Within PET-MAD-S 1.6 (machine-learned potential), Pd7Te (space group Fm-3m) is found to have a mean atomic volume of 15.7 Å³ per atom.
Hf3Sn (space group Pm-3n) was studied in rev-vdW-DF2, where its formation enthalpy equals -0.23 eV per atom.
Within DFT-PBEsol, YScBi2O8 (space group P2) is found to have a mean atomic volume of 13.0 Å³ per atom.
Within MACE-MPA-0 (machine-learned potential), HfTa3C2As2 (space group P3m1) is found to have a mean atomic volume of 14.5 Å³ per atom.
Zn4CdSeTe4 (space group R3m) was studied in PET-MAD-S 1.6 (machine-learned potential), where its formation enthalpy equals -0.61 eV per atom.
In5GaP5As (space group P3m1) was studied in GFN1-xTB (tight binding), where its min. optical phonon freq. at Γ (imag. as negative) equals 23.95 cm^-1.
Within DFT-PBEsol, Zn3Sn2O5 (space group R3m) is found to have a formation enthalpy of -1.20 eV per atom.
Within DFT-HSE06, AlSc5YN7 (space group R3m) (ε_[1-100] = -2%, uniaxial) is found to have a mean atomic volume of 11.2 Å³ per atom.
Within PET-OMat-S (machine-learned potential), Sn2CGe (space group P6_3mc) (biaxially strained by -3.6% in the (10-10) plane) is found to have a strain energy Es of 22.34 meV per atom and a mean in-plane stress (negative in compression) of -4.446 GPa.
Within rVV10, Al2GaZr (space group I4/mmm) (under 10 GPa) is found to have a mean atomic volume of 16.4 Å³ per atom.
Na4BrCl3 (space group Pm-3m) was studied in DFT (LDA), where its formation enthalpy equals -1.93 eV per atom.
Within rVV10, MoHfTaS6 (space group P3m1) (at the lattice parameters of TaTiMoS6) (remark: without LO-TO splitting) is found to have a maximum zone-center phonon frequency (no LO-TO splitting) of 421 cm^-1.
HgAg2Br2I2 (space group P1) (biaxially strained by -0.75% in the (010) plane) was studied in revM11, where its theoretical bandgap equals 6.69 eV.
AlGaAu2O4 (space group Pmma) was studied in PET-OMAD-S (machine-learned potential), where its min. optical phonon freq. at Γ (imag. as negative) equals 58.60 cm^-1, its mean phonon thermal conductivity κph at a temperature of 300 K equals 21.67 W/(m K) and its isotropic average of the lattice thermal conductivity tensor at 300 K in the absence of isotopic disorder equals 21.78 W/(m K).
Within BLYP, InNiRuSc (space group F-43m) is found to have a formation enthalpy of -0.34 eV per atom.
Within SevenNet-0 (machine-learned potential), In2ZnNi6Sc3 (space group Immm) is found to have a maximum phonon frequency at Γ (simulation cell) of 209.6 cm^-1.